Calculated properties

1. CO2 (Pa-3): HSE06+D3 calculated bandgap energy 8.56 eV
2. ZrRu2N (P4/nmm): HSE12s (remark: doubtful; without LO-TO splitting) highest optical phonon frequency at Γ 634 1/cm
3. Sr2CoTaO6 (Fm-3m): TASK median optical excitation energy 6.554 eV
4. Ba2PtPdPb4 (Amm2): MACE-MPA-0 (machine-learned potential) volume 29.6 Å³/atom
5. W3Pt (Pm-3n): vdW-DF-cx DOS within ~0.2 eV of EF 0.916 states/eV per atom
6. C8H7BrO2 (P-1), pressure: 8 GPa: GAM calculated bandgap energy 1.89 eV
7. Sr2FeZnO6 (Fm-3m), pressure: 9 GPa: GGA-PBEsol DOS within ~0.2 eV of EF 0.466 states/eV per atom, DOS spin polarization near EF -63.01 %, largest local spin magnetic moment μ_spin 2.285 μB
8. MgZnS2 (Pmc21), -3.6% uniaxial strain along [010], other dimensions held: MS2 conduction-band effective mass 0.25 m_0
9. B2 CoGa (Pm-3m), pressure: 15 GPa: r²SCAN DOS within ~0.2 eV of EF 0.552 states/eV per atom, average Fermi velocity 2.860 10⁵ m/s
10. LiZn2SbSe4 (I-42m): HSE calculated smallest direct gap 1.870 eV
11. VNi2Te6 (C2/m): rVV10 minimum first-shell coordination distance d_min of Te 2.583 angstrom, distance from tellurium to the furthest atom in its first coordination sphere 2.759 angstrom
12. Ag2Sb2MnTe6 (C2/m): MACE-MPA-0 (machine-learned potential) arithmetic mean of the Voigt and Reuss shear moduli 12.19 GPa, E_VRH 32.57 GPa, Poisson's ratio νH in the Hill approximation 0.335, polycrystalline longitudinal sound velocity 2.742 km/s, speed of sound (shear waves, polycrystal) 1.365 km/s, Debye characteristic temperature from elastic data 147.6 K